Simulation summary

Calculations on orthorhombic barium monoferrite (Cmc2$_{1}$, No. 36) (element: Fe) with PBEsol+U+V yield an average linear-response Hubbard U of 6.26 eV, a mean extended Hubbard parameter V for metal–ligand pairs (linear response) of 1.48 eV and a PBEsol+U+V d-orbital weight at the VBM of 13 %.